Within HSE06 ΔSCF on r2SCAN+rVV10 geometries, a surface Hf atom (bonded to 6 O, and to I of the adsorbate; 1.4 Å below the adsorbate-free surface's top heavy atom; one of 4 alike) beside intact adsorbed HfI4 on bare (1̄11) surface of monoclinic HfO₂ (adsorption density 0.76 nm⁻²) (remark: its lab check passed, but had no case like this; its calibration, in a metal, may not carry over; less sure for a transition metal in a compound) is found to have a core-level Hf 4f7/2 binding energy (from the vacuum level of the adsorbate-free surface, calibrated to one measured line) of 21.39 eV.